Computed values

## ordered In₀.₅Ga₀.₅As, primary knock-on gallium atom, CuAu-ordered zinc blende, PKA bonded to 4 As, 144-atom supercell, 0 K, recoil ≈3° off [100], 51° from the nearest bond direction, impact parameter 1.9 Å to the As atom 4.5 Å ahead, single trajectory at E_PKA = 17.2 eV
r2SCAN molecular dynamics results
number of surviving As vacancies: 0.00
number of surviving Ga vacancies: 1
number of surviving In vacancies: 0.00
number of displaced atoms remaining (interstitial, off-site or antisite): 1
number of same-species replacements: 1
final PKA displacement: 5.7 Å